{"formula": "trigonal FeScIrO₆", "sg": "P3̄1c", "xc": "r2SCAN+U", "site moments (Fe) [μB]": 3.97, "site moments (Ir) [μB]": -1.01, "site moments (O) [μB]": -0.13}